Crystal  System  Method  Remark  Result
bare TiN (100) substrate  Hf atom (bonded to 10 C and 2 Cl) of intact adsorbed HfCp2Cl2, areal coverage of 0.86 per square nanometer  r²SCAN on r²SCAN+rVV10 geometries  -  ground-state q_Bader(Hf) 2.07 e
Hf on Ti's site in amorphous Ti47N33O20  mean over sites  r2SCAN  a learned potential made the glass  net Bader charge of Hf 2.03 e; volume assigned to hafnium by Bader partitioning of the charge density 11.2 Å³; magnetic moment of Hf 0 μ_B; nearest-neighbour distance from Hf 2.10 Å
monoclinic hafnium dioxide  complex of a fluorine atom occupying an oxygen lattice site and a zirconium atom occupying a hafnium lattice site, charge -1, on the O site with 3 Hf at 2.04 to 2.14 Å, atom: Hf with 6 O at 2.03 to 2.22 Å and 1 F at 2.15 Å, 2.2 Å from the defect  r2SCAN  -  Hf Bader charge q (ground state) 2.66 e
bare MgO(100)  Hf atom (in a molecule with no bond to the surface; bonded to 3 N and 5 C) of intact adsorbed HfCp(NMe2)3, coverage 0.71 per nm²  r²SCAN on r²SCAN+rVV10 geometries  -  ground-state q_Bader(Hf) 2.29 e; Hf Bader charge (core-hole state, incl. hole charge) 2.22 e; Bader electrons gained by the adsorbate upon core-hole creation (overestimates the charge transfer) 0.13